According to optPBE-vdW, CsY₂TlSe₄(11-20) surface [P-6m2] (thickness t = 10.3 Å) has a conduction band minimum below the vacuum level of 2.57 eV.
At the WC level, the (100) surface of AlSiP3 [Pnma] (11.7 Å film) (remark: doubtful: the cells may differ in a second way, such as a distortion that only some of them made, so their differences needn't come from the stated change) shows a conduction band minimum below the vacuum level of 4.88 eV.
According to r²SCAN, YScO₄(010) surface [Cm] (thickness t = 8.9 Å) has a conduction band minimum below the vacuum level of 1.17 eV.
At the r²SCAN level, scheelite-type calcium molybdate(001) surface [I4₁/a] (thickness t = 11.3 Å) shows a conduction band minimum below the vacuum level of 4.01 eV.